rhombohedral Hf2MnCo3 (R-3m, rhombohedral), -1.5% biaxial strain in the (0001) plane; GGA-PBEsol; net spin moment: 0.4 μ_B/atom